We ran r²SCAN+rVV10 on one H2O molecule in Si32P4O74 model of phosphosilicate glass with one phosphorus atom per eight silicon atoms (transition-state structure in a ring of 8 Si, 1 P and 9 O atoms at the bottleneck of a single cell, with a closest contact of 1.78 Å (H–O), centered 2.15 Å from the nearest atom in the unperturbed amorphous network) (remark: the glass is a bond-switching model) and found that its highest harmonic vibrational wavenumber of the guest in the rigid glass is 3810 cm^-1, its rigid-host harmonic frequency ω of guest mode 2 (in descending order of frequency) is 3700 cm^-1, its 3rd highest harmonic eigenfrequency of the guest with the glass immobilised is 1590 cm^-1, its 4th highest harmonic frequency of the guest (host atoms fixed) is 680 cm^-1, its 5th highest harmonic frequency of the guest (host atoms fixed) is 550 cm^-1 and its 6th highest harmonic frequency of the guest (host atoms fixed) is 290 cm^-1. We ran r²SCAN+rVV10 on one triplet O2 molecule in SiO2 glass of ordinary density modelled by the bond-switching method (site of lowest insertion energy in one supercell, nearest atom of the unperturbed glass 3.02 Å from its center, tightest contact O–O 3.02 Å, thermal motion neglected) (remark: the glass is a bond-switching model; the search can miss sites where the gas takes an electron or reacts) and found that its highest harmonic vibrational wavenumber of the guest in the rigid glass is 1630 cm^-1, its rigid-host harmonic frequency ω of guest mode 2 (in descending order of frequency) is 110 cm^-1, its 3rd highest harmonic eigenfrequency of the guest with the glass immobilised is 100 cm^-1, its 4th highest harmonic frequency of the guest (host atoms fixed) is 70 cm^-1, its 5th highest harmonic frequency of the guest (host atoms fixed) is 60 cm^-1 and its 6th highest harmonic frequency of the guest (host atoms fixed) is 50 cm^-1. When one H2O molecule in amorphous SiBCN network in which 8% of the atoms are hydrogen (simulation cell Si28B24N54C8H10) (static, min.-energy site, 1 cell, d(center–nearest atom) = 2.12 Å in pristine glass, min. contact d(O···Si) = 1.86 Å) is calculated with r²SCAN+rVV10 (remark: the glass is a bond-switching model; for the intact gas, which may also react with the glass), the highest harmonic vibrational wavenumber of the guest in the rigid glass is 3490 cm^-1, the rigid-host harmonic frequency ω of guest mode 2 (in descending order of frequency) is 2990 cm^-1, the 3rd highest harmonic eigenfrequency of the guest with the glass immobilised is 1580 cm^-1, the 4th highest harmonic frequency of the guest (host atoms fixed) is 790 cm^-1, the 5th highest harmonic frequency of the guest (host atoms fixed) is 740 cm^-1 and the 6th highest harmonic frequency of the guest (host atoms fixed) is 480 cm^-1. We ran r²SCAN+rVV10 on one Kr atom in porous OSG (SiCOH) with CH3/Si = 2/3 (Si27C18O45H54 cell) (transition state at a single cell's bottleneck: centre to nearest atom of the empty glass 2.64 Å, shortest guest–glass separation Kr···H 2.87 Å) (remark: the glass is a bond-switching model; a lower path may be missing; the top is approximate, as no saddle converged) and found that its highest harmonic vibrational wavenumber of the guest in the rigid glass is 50 cm^-1 and its rigid-host harmonic frequency ω of guest mode 2 (in descending order of frequency) is 40 cm^-1.